Computed values

DFT-r2SCAN run on K2NaIrH6 [Fm-3m], -1.6% isotropic strain within the (110) plane (remark: without LO-TO splitting) finished: highest optical phonon frequency at Γ = 2062 cm^-1
B3LYP+SOC run on In6AlAs7 [R3m], cell parameters taken from In6AlP7 finished: computed band gap = 1.25 eV
DFT-PBEsol run on LiSe8 [P-1] finished: mean density of states in a window of roughly ±0.2 eV centred on EF = 0.235 states/eV per atom
GW (G0W0@HSE06) run on Sn3SeS5 [P3m1] finished: computed lowest direct bandgap = 2.453 eV
AM05 run on Sr3CaO4 [Cmmm] finished: orientationally averaged effective hole mass (harmonic average) = 0.832 m₀
PET-OMat-S (machine-learned potential) run on ZrHfGe2O8 [Immm], 5 GPa (remark: without LO-TO splitting) finished: highest optical phonon frequency at Γ = 792 cm^-1
DFT-PBEsol run on CaPd2AsP3 [Imm2] (remark: without LO-TO splitting) finished: highest optical phonon frequency at Γ = 512 cm^-1
DFT-r2SCAN run on Hf2TaNbC4 [P2/m] finished: ρ = 11.97 g/cc, mean nearest-neighbour distance = 2.259 Å, a-axis lattice constant = 5.567 Å, b lattice parameter = 3.213 Å, c lattice constant = 5.581 Å, lattice parameter β (conventional cell) = 109.4 degrees